Calculated properties

r2SCAN+U+rVV10 gives AlI in Cmcm, no. 63 (no spin) an atomic volume of 30 Å³/atom.